rhombohedral Al4 Cd1 S1 Sb4 [No. 160], (11-20) surface plane, 4.3 Å slab | WC | E<sub>vac</sub> − E<sub>CBM</sub>: 3.47 eV
L12 VCo<sub>3</sub>, point defect Sb<sub>Co</sub>, site fraction 1/24 | HSE06 | DOS within ~0.4 eV of E<sub>F</sub>: 0.400 states/eV per atom